Calculated properties

CsKSnF6 (P3m1) / GGA-PBEsol / average electron effective mass: 0.66 m0
InSe, two-dimensional (2D) nanosheet, +1.5% in-plane biaxial strain / DFT-LDA / average electron effective mass: 0.16 m0
BaSeTe (#9) / GGA-PBEsol / average electron effective mass: 0.13 m0
Sc<sub>2</sub>InAlO<sub>6</sub> (#146) / GGA-PBEsol / average electron effective mass: 0.50 m0
Sc<sub>2</sub>InN<sub>3</sub> (#71), uniaxially strained by -1% along [010] / DFT-LDA / average electron effective mass: 0.40 m0
Cs<sub>2</sub>Pb<sub>2</sub>Cl<sub>3</sub>Br<sub>3</sub> (#99) / GGA-PBEsol / average electron effective mass: 0.47 m0
HfPtS<sub>4</sub> (#10) / rev-vdW-DF2 / average electron effective mass: 0.42 m0
Sn2SiGe7C10 (C2), +0.75% shear strain between [100] and [001] / r²SCAN / average electron effective mass: 0.34 m0
Cd<sub>3</sub>SSe<sub>2</sub> (#8), uniaxially strained by -0.5% along [001] / GGA-PBEsol / average electron effective mass: 0.07 m0
PbHf<sub>2</sub>SiO<sub>8</sub> (#44) / GGA-PBEsol / average electron effective mass: 0.28 m0
CsKAgBiBr<sub>6</sub> (#216) / GLLB-SC / average electron effective mass: 0.29 m0
WMo2S6 (Cm), +3% biaxial strain in the (001) plane / GFN1-xTB (tight binding) (remark: doubtful) / average electron effective mass: 0.70 m0